Simulation summary

compound; space group; method; remark; CBM effective mass [m₀]
TaVNb2O10; Cm; r²SCAN; doubtful: the cells may differ in a second way, such as a distortion that only some of them made, so their differences needn't come from the stated change; 0.89